DFT results

TiNb2C3 (space group C2/m), dilute Se solute
functional: DFT-r2SCAN
heat of solution of Se on C's site: 2.20 eV
heat of solution of Se on C's site at saturation: 3.23 eV
change of volume by one atom of Se on C's site: 14.3 Å³

V8C7 (space group P4332, No. 212), Se at infinite dilution
functional: DFT-r2SCAN
heat of solution of Se on C's site: 3.66 eV
heat of solution of Se on C's site at saturation: 4.59 eV
change of volume by one atom of Se on C's site: 11.6 Å³